- NbAs7O13 (R3m, No. 160): HSE06 calculated band gap 5.26 eV
- La3Lu (Pm-3m): r2SCAN heat of formation 0.03 eV atom⁻¹
- TlSbS2 (C2/c): r2SCAN ε∞ 9.16 [measured: TlSbS2 (P-1): electronic permittivity 10.732 (300 K, refractive index dispersion)]
- KH (potassium hydride) (Fm-3m, No. 225): the Bethe-Salpeter equation (on r2SCAN's bands) lowest singlet exciton binding energy from the Bethe–Salpeter equation 1.002 eV, energy offset ΔE of the lowest optically bright exciton from the lowest singlet state 0.000 meV, total oscillator strength per unit volume of the lowest-energy bright exciton 11.51 per nm³, singlet–triplet exchange splitting of the lowest exciton 409.3 meV